compound  symmetry  case  method  remark  result
monoclinic ScAl7N8  Cm, no. 8  substitutional erbium on the scandium site (Er_{Sc}), ordered alloy, μ(Er) = 0 eV, μ(Sc) = 0 eV, with μ = 0 for each pure element  r2SCAN with HSE06 band edges  the guest's 4f shell is frozen; not checked against measurements  formation energy at the VBM for charge state 0 1.29 eV; formation energy at the VBM for charge state -1 6.87 eV; formation energy at the VBM for charge state -2 12.71 eV; ΔH_f (E_F = E_VBM + E_g/2) 1.29 eV
monoclinic HfO2(010) between Mo(110) electrodes with 5.6 more O per nm²  -  Hf atom (bonded to 1 H at 1.98 Å and 6 O at 2.06 to 2.29 Å; bonded to the added H; 2.7 Å into the monoclinic HfO2(010) from the electrode's outer plane) at interstitial H (1.6 Å into the monoclinic HfO2(010) from the electrode's outer plane) in a stack  r2SCAN ΔSCF  atoms' shifts narrowly missed their lab check; one small model of the interface; the shift's zero is unsure by a few tenths of an eV; the frozen core made Hf's shifts 21% too large in test molecules  Hf 4f BE shift (zero at the mean line of defect-free monoclinic HfO2(010), 3–5.5 Å from the metal) -0.73 eV
alpha-Al2O3  R-3c, no. 167  substitutional carbon on the aluminum site complexed with substitutional zinc on the aluminum site (C_{Al}–Zn_{Al}), charge +1, spin 1/2, about C1 symmetry, nucleus: C with 3 O at 1.28 to 1.30 Å, part of the defect, 2.83 Å from the atom with the most spin  HSE06  -  ¹³C hyperfine A-tensor eigenvalue closest to zero -0.83 MHz; intermediate-magnitude principal value of the ¹³C hyperfine tensor -0.94 MHz; ¹³C hyperfine tensor eigenvalue with the largest absolute value 1.48 MHz; core contribution to A_iso(¹³C) 0.01 MHz
Sb/InAs(110) (single adatom, bare surface)  -  -  rev-vdW-DF2  the same calculation in r2SCAN+rVV10 missed its lab check on barriers  ΔE_hop, easy direction 0.228 eV; hopping barrier in the direction with the second-lowest diffusion barrier 1.052 eV
SiO2(101) (α-cristobalite, 4.9 single silanols/nm²)  -  band of the antisymmetric N-C stretch of CH3 bonded to N (the higher in wavenumber of 2 such; one mode per cell) at the reacting site after the step O-H* + SiMe2(NMe2)2 → O-SiMe(NMe2)2* + CH4, 1.6 nm² surface cell  r2SCAN+rVV10  the product may have lower forms  ⟨d⟩ of the stretching bonds 1.449 angstrom; interatomic force constant along the bond axis, from the Cartesian Hessian 21.5 eV/Å²
reaction TiF4(g) + Si3H8(g) → TiSi2(s) + SiF4(g) + 4 H2(g)  -  -  optB88-vdW//rev-vdW-DF2  this method missed its lab check, putting depositions too far uphill  reaction energy (electronic) -1.26 eV; free energy change of the reaction at 200 °C, 1 bar of each gas -2.56 eV; free energy change of the reaction at 300 °C, 1 bar of each gas -2.80 eV; free energy change of the reaction at 400 °C, 1 bar of each gas -3.04 eV
short-circuited bottom SrRuO3(001) (SrO-terminated) / tetragonal P4mm PbTiO3(001) / top Pt(001) capacitor  -  17 cation planes, TiO2-terminated, cubic perovskite SrRuO3 and fcc Pt electrodes strained to the film, abrupt single-domain model, P down after spontaneous switching from P up  spin-polarized r2SCAN+rVV10 on geometries relaxed without spin  the same calculation in HSE06 missed its lab check; carriers spilled into the film in r2SCAN+rVV10, so barriers and fields reflect a pinned band edge, not the interface  electron barrier height for polarization directed away from the interface 0.74 eV; electron barrier Φ_e at the interface with positive bound polarization charge -0.32 eV; p-type SBH (polarization away from the interface) 1.25 eV; p-type SBH (polarization into the interface) 2.31 eV
rhombohedral Bi2Te3  R-3m, no. 166  silicon interstitial (Si_{i})  r2SCAN+rVV10  -  Si–Te nearest-neighbour bond length for charge +4 2.51 angstrom; Si–Te nearest-neighbour bond length for charge +2 2.56 angstrom
fluorinated hexagonal wurtzite (P6_3mc) ZnO(10-10) with 11.9 F/nm²  -  ligand transfer F* + CH3OH → OCH3* + HF, which hands OCH3 to a top Zn atom (originally bonded to 4 F and 1 O), 1.34 nm² supercell  rev-vdW-DF2//r2SCAN+rVV10  not checked against measurements; the surface is metastable, as it has a lower form  E_ads before reaction (negative = bound) -0.76 eV; overall reaction energy, separated reactants to separated products -0.09 eV; final-state energy before desorption, relative to the separated reactants -0.38 eV; desorption energy of the product molecule 0.29 eV
the gas-phase dissociative ionization e⁻ + ReO2F3 → ReOF3 + O⁺ + 2 e⁻  -  -  CCSD(T)//ωB97X-D3(BJ)  not checked against measurements; a large triples correction  thermochemical threshold at 0 K 19.30 eV
Ge(111) with a monolayer of H (one on each outermost Ge atom)  -  etch step (*Ge)SiH(OH)2 + HF(g) + H2O(g) → *GeH + H2O(g) + SiHF(OH)2(g) (HF breaking the last Si-Ge back bond, with H2O as the proton's relay), cell area 1.25 nm²  r2SCAN+rVV10  not checked against measurements  E_coads (both molecules before reaction, negative when bound) -1.17 eV; overall reaction energy (isolated reactants to isolated products) -1.24 eV; adsorbed product complex energy with respect to the isolated reactants -1.91 eV; combined desorption energy of the two volatile products 0.66 eV
a-Al2O3-coated a-In3GaZn2O8  -  In atom (bonded to 4 O at 2.08 to 2.16 Å and 1 N at 2.19 Å; bonded to the added N; 6.4 Å into the amorphous In3GaZn2O8 from the interface) at an O vacancy with added N (charge +1; 7.0 Å into the amorphous In3GaZn2O8 from the interface) in a stack  HSE06 ΔSCF  atoms' shifts narrowly missed their lab check; one small model of the interface; includes a wider rearrangement of the stack  In 3d BE shift (reference: mean peak position inside the amorphous In3GaZn2O8, defect absent) 0.06 eV
Si(110) with a monolayer of H (one on each outermost Si atom)  -  etch step H2O2(g) → H2O (near the surface, with no covalent bond to it) + O (on the site's own Si and its neighbour Si), with the surface's Si-Si parted (the first reaction of H2O2 near the Si-Si back bond of (*Si)(*SiH)2SiF), cell area 1.25 nm²  HSE06-D3(BJ)//r2SCAN+rVV10  not checked against measurements  adsorption energy E_ads before reaction (negative = exothermic) -0.23 eV; energy of reaction (infinitely separated reactants to product) -4.96 eV
gaseous InMe2(NHMe)  -  name: dimethyl(methylamido)indium  binary-encounter-Bethe (BEB) theory on G0W0 levels//ωB97X-D3(BJ)  this method missed its lab check  peak electron-impact TICS 17.3 Å²
monoclinic HfO2  -  substitutional magnesium on the hafnium site complexed with a vacancy on the oxygen sublattice (Mg_{Hf}–V_{O}), O site in a shell of 3 Hf, mean radius 2.08 Å, charge states -1 and -2 with net moments of 1 μB and 0 μB respectively, the -2 state being metastable  DD-r2SCAN  such barriers missed their lab check, and real ones can be far lower  classical electron capture barrier at charge -1 from the configuration coordinate diagram 0.00 eV; non-radiative electron-capture barrier by Marcus theory, starting from charge state -1 0.00 eV
reaction Rh(hfac)(CO)2* + O* → Rh(hfac)(CO)* + CO2* on Rh(111) precovered with 7.6 O per nm²  -  1.57 nm² cell, hfac: hexafluoroacetylacetonate  optB88-vdW//rev-vdW-DF2  the same calculation in rev-vdW-DF2 missed its lab check on clean surfaces' barriers; the layer rearranges into a higher form than its reference, and a lower one may exist; the layer has a lower arrangement that the search missed; the search may have missed a lower arrangement of the layer; the barrier may be too low, as DFT didn't follow the whole path; DFT didn't follow the whole path  E_TS − E_IS, with the reactants adsorbed separately as the initial state 1.32 eV
one adsorbed Ta atom on an Pt(100) substrate  -  -  transition-state theory on RPBE with r2SCAN+rVV10's prefactor  the same calculation in r2SCAN+rVV10 missed its lab check on barriers; the adatom is metastable, as it's lower once it enters or rearranges the surface; the prefactor is assumed, and may be tenfold off; only a scale, as the barrier is under 3 kT  atomic exchange rate per path, adatom with surface atom, at 25 °C 4.5e+11 s⁻¹; atomic exchange rate per path, adatom with surface atom, at 100 °C 6.4e+11 s⁻¹; atomic exchange rate per path, adatom with surface atom, at 250 °C 9.7e+11 s⁻¹; atomic exchange rate per path, adatom with surface atom, at 400 °C 1.2e+12 s⁻¹
beta-Ga2O3  C2/m  vacancy of O next to a vacancy of O, charge +1, spin 1/2, on the O site with 3 Ga at a mean 1.91 Å and the O site with 3 Ga at a mean 1.87 Å, about C1 symmetry, nucleus: Ga with 3 O at 1.87 to 1.91 Å and 1 Ga at 2.56 Å, 2.56 Å from the atom with the most spin  r2SCAN on HSE06 geometries  this charge is never the stable one  ⁶⁹Ga quadrupolar coupling constant C_Q 27.6 MHz; atomic spin population (Voronoi partitioning) 0.140 electrons
excess Ni atom in non-crystalline ZnSnO3  -  E_F = E_g/2 above the VBM  HSE06 on r2SCAN geometries  not checked against measurements; a learned potential made the glass  ground-state charge state 2 e
amorphous indium gallium oxide with an atomic In:Ga ratio of 3:1  -  H atom (of a hydroxyl; nearest O at 1.017 and 1.50 Å; its O has In at 2.20 Å (which has 5 O), In at 2.24 Å (6 O), In at 2.27 Å (6 O)) at an O vacancy holding two H (charge +2; as one H on metal and a hydroxyl; the missing O was bonded to 4 In; nearest metals In at 2.2 Å, In at 2.2 Å, In at 2.2 Å, In at 2.7 Å and In at 3.8 Å)  LAK on r2SCAN geometries  such values missed their lab check, which had only other elements; a learned potential made the glass  ²H QCC (C_Q) 0.147 MHz; quadrupolar asymmetry parameter η_Q 0.14
trivalent silicon center bonded to two Si and one O near the interface of (001) silicon with a SiO2 interlayer capped by HfO2 (model 2)  -  0.5 Å into the Si from interface 1, the upper (001) face of Si against SiO2, total charge 0, reaction: Si• + HF → Si-F + H  HISS  one path at one site in one model; the released atom ends up bonded, not free; an end point may not be fully relaxed; not checked against measurements  transition-state energy relative to the isolated neutral dangling bond and gas-phase HF 0.94 eV; formation energy of the final state from the neutral dangling bond and gas-phase HF -2.35 eV
fcc Cu Σ5(210)[001] symmetric tilt grain boundary with substitutional Au  -  0 K tensile test normal to the GB at fixed cross section, one Au solute per 0.14 nm² of GB, bicrystal model with 30 sites, 3.6 Å smallest width and 12 Å GB spacing, elongation relative to the clean bicrystal, tension positive  PBEsol  -  stress along the loading direction at 18% strain 19.3 GPa; stress along the loading direction at 21% strain 20.6 GPa; stress along the loading direction at 24% strain 21.0 GPa
hexagonal MoP  P-6m2, no. 187  substitutional tungsten on the molybdenum site (W_{Mo})  RPBE on r2SCAN geometries  not checked against measurements  solution energy of W relative to bulk W and bulk Mo 0.51 eV
As_Al substitutional defect near the Al2O3/In0.5Ga0.5As(001) interface (cation-terminated In0.5Ga0.5As face)  -  2.1 Å into the amorphous Al2O3 from interface 1, the upper cation-terminated (001) face of In0.5Ga0.5As against Al2O3, at a site bonded to 6 O  HSE06  one site in one model; one charge is only metastable; this method missed its lab check  thermodynamic charge transition level ε(+2/+1) referenced to the In0.5Ga0.5As valence band maximum 0.71 eV; CTL (+2/+1) depth below the In0.5Ga0.5As CBM -0.19 eV; thermodynamic transition level ε(+2/+1) relative to the valence band maximum of amorphous Al2O3 2.98 eV; E_C − E_t (+2/+1, a-Al2O3) 2.46 eV
splitting of surface-bound Al(CH3)2Cl into adsorbed Al(CH3)2 and one chlorine adatom on the aluminum-terminated (110) face of Al3Ta precovered with 7.2 bromine atoms per square nanometer  -  supercell area of 1.4 nm²  RPBE//rev-vdW-DF2  the surface itself rearranges; the layer rearranges into a lower form than its reference; the layer has a lower arrangement that the search missed; counts from the reactant's rearranged layer; may include a further rebuilding of the surface; the reactant is unbound in this method, so this means little  E_a from the adsorbed reactant 0.54 eV
polar orthorhombic (Pca21) HfO2 with La on 12.5% of the cation sites and compensating vacancies on 3.12% of the O sites, with the dopants filling adjacent cation planes in turn, normal to the polar phase's b axis  -  stress-free, Hf28La4O62 cell  r2SCAN+rVV10  -  mass density ρ 9.847 g/cc; ω_eff of the polar phonons 282 1/cm
bare β-Si3N4(0001)  -  N atom (bonded to 2 C and Si, and to Si of the surface; one of 2 alike) of intact adsorbed SiMe2(NMe2)2, coverage 0.67 per nm²  PBEsol ΔSCF on r2SCAN+rVV10 geometries  not checked against measurements; the surface is metastable, as it has a lower form; at best metastable, as a reacted form is lower  N 1s core-electron binding energy shift (ΔCEBE) from N with 2 C and one Si as bonded neighbors in an isolated Me2Si(NMe2)2 molecule 2.06 eV
Zr-site co-substituted BaZrO3 perovskite (1 Mg + 2 Nb, 8-f.u. cell)  -  lowest-energy configuration found, zero stress, space group P4/m, pseudocubic axes with a ≤ b ≤ c  LDA  the same calculation in PBEsol on the r2SCAN+rVV10 structure missed its lab check  ε_∞,aa 4.99; high-frequency relative permittivity ε_∞ in the b direction 4.99; optical permittivity ε_∞ along c 5.03
a Si dangling bond (backed by three C) with added O near the interface of nitrided SiO2 on the polar faces of 4H-SiC  -  0.7 Å into the 4H-SiC from interface 1, the Si face, (0001), of 4H-SiC against nitrided SiO2  r2SCAN  one site in one model; the site was built around H, so may be tight; a lower structure may be missing; the passivant also bonds to other atoms; not checked against measurements  passivation reaction energy referenced to O2 molecules, with the Fermi level at midgap of 4H-SiC (negative = exothermic) -4.22 eV; passivation reaction energy (negative if exothermic) from H2O, releasing H2 (Fermi level at mid-gap of 4H-SiC) -1.73 eV
In-Ga-Zn oxide (amorphous, 2:3:1 metal atomic ratio)  -  O atom (of a hydroxyl; neighbours Zn at 2.18 Å (which has 6 O), In at 2.20 Å (3 O), In at 2.28 Å (6 O); H at 1.001 Å; 1.0 Å from the defect) at interstitial H (charge -1; as a hydroxyl; nearest metals Zn at 2.2 Å, In at 2.4 Å, In at 2.6 Å, In at 2.8 Å and Ga at 3.3 Å)  LAK ΔSCF on r2SCAN geometries  a learned potential made the glass; metals trap two of the electrons, and in HSE06 such forms are almost never as stable as charge +1; without the cell's charged background, about 0.2 eV higher per unit of positive charge  oxygen 1s core-level binding energy minus its mean value in the film without defects 0.93 eV
In-Ga-Zn oxide (amorphous, 1:4:1 metal atomic ratio)  -  O atom (bonded to 2 Ga and 1 Zn at 1.84 to 2.04 Å), non-defective cell, melt-quench realization 6  LAK on r2SCAN geometries  such values missed their lab check; a learned potential made the glass  ¹⁷O NMR quadrupolar coupling parameter C_Q 4.00 MHz
cubic Mg3CdTe4  P-43m, no. 215  arsenic interstitial (As_{i}), ordered alloy  r2SCAN+rVV10 with HSE06 band edges  a lower state may be missing; the guest may have taken a host atom's site  highest stable defect charge state 3 e